Computed values

Calculations on rhombohedral ordered Sc₀.₄In₀.₂Al₀.₄N (R3m) (R3m order with 12% unlike pairs) with vdW-DF-cx yield a hole effective mass mh* harmonically averaged over directions of 0.751 m_0.
Calculations on hexagonal ordered GaSe₀.₅S₀.₅ (P6̄m2) with r²SCAN+D3(BJ) (remark: doubtful: it includes the strain energy of another functional's geometry) yield a formation enthalpy of -0.75 eV/atom.
With rSCAN, we obtain for ZnHgSeTe (Pmm2) (remark: doubtful: it includes the strain energy of another functional's geometry) a formation enthalpy of -0.45 eV/atom.
Calculations on MoNbCo6 (P4/mmm) with PET-OMat-S (machine-learned potential) yield a lowest optical phonon frequency at Γ (imaginary shown as negative) of 145.8 cm^-1.
With PET-OMat-S (machine-learned potential), we obtain for rhombohedral tantalum vanadium boride TaVB₂ (R3̄m) a lowest optical phonon frequency at Γ (imaginary shown as negative) of 225.2 cm^-1.
Calculations on cubic RbSrLaTeO₆ (F4̄3m) (-1.6% biaxial strain in the (111) plane) with PET-OMAD-S (machine-learned potential) (remark: doubtful: the cells may differ in a second way, such as a distortion that only some of them made, so their differences needn't come from the stated change) yield a strain energy Es of -22.59 meV atom⁻¹ and a ⟨σ∥⟩ (tension positive) of 1.752 GPa.
With GGA-PBEsol, we obtain for HfZrTiN3 (P3m1) a cell volume per atom of 10.9 Å³/atom.
Calculations on cubic LaPbAlNbO₆ (F4̄3m) with PBE+SOC yield a DOS within ~0.2 eV of EF of 0.568 states/eV per atom.
Calculations on cubic Ca-Ho-Pd compound CaHoPd₂ (Fm3̄m) (+3% biaxial strain in the (001) plane) with GGA-PBEsol (remark: not the ground state; doubtful) yield a total DOS at the Fermi energy of 2.274 states/eV per atom.
Calculations on TaCoCuAl (P4mm) with GGA-PBE (remark: without LO-TO splitting) yield an ω_max(Γ) of 311 cm^-1.
With vdW-DF-cx, we obtain for tetragonal potassium lanthanum tin oxide KLaSn₂O₆ (P4/mmm) (remark: doubtful) a hole effective mass mh* harmonically averaged over directions of 1.886 m_0.
With PET-MAD-S 1.6 (machine-learned potential), we obtain for monoclinic SnCSi (Cm) a cell volume per atom of 17.8 Å³/atom.
Calculations on rhombohedral ordered AlSe₀.₅S₀.₅ (R3m) with LDA yield a lowest optical phonon frequency at Γ (imaginary shown as negative) of 73.48 cm^-1.
With GGA-PBEsol, we obtain for hexagonal sodium lithium copper sulfide NaLi₂CuS₂ (P6̄m2) a cell volume per atom of 15.1 Å³/atom.
Calculations on W2Se3Te (P3m1) with PET-OMat-S (machine-learned potential) (remark: doubtful: it includes the strain energy of another functional's geometry) yield a formation enthalpy of -0.40 eV/atom.
Calculations on hexagonal WSeTe (P6̄m2) with LDA yield a formation enthalpy of -0.23 eV/atom.